crystal, system, functional, mean Mg-B bond length [Å], mean Mg-C bond length [Å], shortest intermolecular N-H contact [Å], shortest intermolecular H-H contact [Å], shortest intermolecular C-H contact [Å]
solid Mg(C9H15BN)2 (C9H15BN has SMILES CC1=CB(N(C)C)C=C(C)[CH-]1), "crystal of discrete molecules packed in P21/c, 2 f.u. in the primitive cell", rev-vdW-DF2, 2.455, 2.391, 2.66, 2.21, 2.88